Calculated properties

V_In + 3 H near the a-HfO2/a-In2O3 interface, z = 3.0 Å into amorphous In2O3, with z = 0 at interface 1
functional: HSE06 hybrid DFT
remark: one site in one model; includes a wider rearrangement of the stack; not checked against measurements
binding energy, positive = bound, referenced to 3 separate H interstitial atoms 4.9 Å into the amorphous In2O3, at EF = EC(a-In2O3): 0.90 eV